Simulation summary

one HF molecule on free-standing monolayer 1H-MoS2 with a vacancy of one Mo and three of its S neighbours (cut from the upper face), in the upper-side physisorption well
functional: r2SCAN+rVV10
remark: the defect has reconstructed, with an atom moved to another site; the molecule can also react with the sheet
height of its centre of mass above the sheet's mid-plane: 2.72 Å
COM-to-defect-center distance projected onto the sheet plane: 1.84 Å
angle between the line from the molecule's F to its H and the normal that points away from the sheet: 83 degrees
net Bader charge on the molecule: -0.04 e
minimum H(molecule)–S(membrane) separation: 2.50 Å
minimum F(molecule)–Mo(membrane) separation: 3.40 Å